Simulation summary

PBE gives Cl<sub>2</sub>Co<sub>2</sub>S<sub>5</sub>Sr<sub>3</sub> [I4/mmm, no. 139] (remark: doubtful: it includes the strain energy of another functional's geometry) a formation enthalpy of -1.29 eV/atom.